{"formula": "SrNiAgZn2", "sg": "Cmcm", "xc": "MACE-MPA-0 (machine-learned potential)", "V/N [Å^3/atom]": 20.5}